Simulation summary

thermal ALD of Ru on Ru(0001) from Ru(hfac)2(CO)2, then N2O, doses: 10 Pa for 2 s then 100 Pa for 10 s, with 5 s purges, hfac: hexafluoroacetylacetonate; a mean-field microkinetic model on r2SCAN+rVV10//rev-vdW-DF2 (worse than guessing on published processes) (remark: this model missed its lab check; the model has no sink for the precursor's carbon, so any that stays limits growth; no growth of Ru, with solid C favoured; that may be false, as this functional puts deposition too far uphill); net Ru growth per cycle (100 °C): 0.00 atoms/nm²; net Ru growth per cycle (200 °C): 0.00 atoms/nm²